| Formula | Symmetry | Theory | Result |
|---|---|---|---|
| C11H9CuN2O6P | P-1, no. 2 | r2SCAN+rVV10 shifted to the HSE06 gap | refractive index n at 39° from [100] (λ = 589 nm) 1.58; refractive index at 589 nm for light polarized at 40° to b 1.90; refractive index (589 nm, 52° from c) 1.99 |
| Nd2CoMnO6 | P2_1/c, no. 14 | r2SCAN+U shifted to the HSE06 gap | refractive index (589 nm, 49° from c) 2.58; refractive index n at 14° from [100] (λ = 589 nm) 2.60; refractive index along the b axis at 589 nm 2.61 |
| KScHBP2O9 | P-1, no. 2 | r2SCAN shifted to the HSE06 gap | refractive index at 589 nm for light polarized at 25° to b 1.60; refractive index (589 nm, 37° from c) 1.61; refractive index n at 23° from [100] (λ = 589 nm) 1.62 |
| OsSbS | P2_1/c, no. 14 | r2SCAN shifted to the HSE06 gap | refractive index n at 6° from [100] (λ = 589 nm) 4.33; refractive index at 589 nm nearly normal to the ab plane 4.58; refractive index along the b axis at 589 nm 5.04 |
| Sr6Ni5O15 | R32, no. 155 | r2SCAN+U shifted to the HSE06 gap | ordinary index no at 589 nm (E ⊥ c) 2.41; refractive index for 589 nm light polarised parallel to the c-axis 2.67 |
| CsSe2IO8 | C2/m | r2SCAN shifted to the HSE06 gap | refractive index (589 nm, 28° from c) 1.71; refractive index along the b axis at 589 nm 2.00; refractive index n at 55° from [100] (λ = 589 nm) 2.03 |
| C11H17N3O4S | P-1, no. 2 | r2SCAN+rVV10 shifted to the HSE06 gap | refractive index n at 26° from [100] (λ = 589 nm) 1.57; refractive index at 589 nm for light polarized at 42° to b 1.84; refractive index at 589 nm for light polarized at 49° to b 2.27 |
| Li2NpO4 | Pnma, no. 62 | r2SCAN shifted to the HSE06 gap | refractive index n along [100] at λ = 589 nm 2.08; refractive index along the b axis at 589 nm 2.09; refractive index for 589 nm light polarised parallel to the c-axis 2.09 |
| Sr2RhRuO8 | P1, no. 1 | r2SCAN shifted to the HSE06 gap | refractive index n at 38° from [100] (λ = 589 nm) 2.22; refractive index at 589 nm for light polarized at 22° to b 3.37; refractive index (589 nm, 34° from c) 3.43 |
| Na4IrO4 | I4/m | r2SCAN shifted to the HSE06 gap | ordinary index no at 589 nm (E ⊥ c) 2.34; refractive index for 589 nm light polarised parallel to the c-axis 1.82 |
| CrSAt | Pmmn, no. 59 | r2SCAN+rVV10 shifted to the HSE06 gap | refractive index n along [100] at λ = 589 nm 3.68; refractive index along the b axis at 589 nm 2.47; refractive index for 589 nm light polarised parallel to the c-axis 3.60 |
| CaV2O6 | C222 | r2SCAN shifted to the HSE06 gap | refractive index n along [100] at λ = 589 nm 2.15; refractive index along the b axis at 589 nm 2.06; refractive index for 589 nm light polarised parallel to the c-axis 2.07 |
| TlH2PO4 | P-1, no. 2 | r2SCAN shifted to the HSE06 gap | refractive index (589 nm, 40° from c) 1.74; refractive index n at 39° from [100] (λ = 589 nm) 1.74; refractive index along the b axis at 589 nm 1.75 |
| Mg2Sc3TiS8 | R-3m, no. 166 | r2SCAN shifted to the HSE06 gap | ordinary index no at 589 nm (E ⊥ c) 2.91; refractive index for 589 nm light polarised parallel to the c-axis 3.54 |
| NaPtIrO4 | Imma, no. 74 | r2SCAN shifted to the HSE06 gap | refractive index n along [100] at λ = 589 nm 2.77; refractive index along the b axis at 589 nm 2.77; refractive index for 589 nm light polarised parallel to the c-axis 2.99 |
| Sr2La2MgMnO8 | Pmm2 | r2SCAN+U shifted to the HSE06 gap | refractive index n along [100] at λ = 589 nm 2.09; refractive index along the b axis at 589 nm 2.09; refractive index for 589 nm light polarised parallel to the c-axis 2.16 |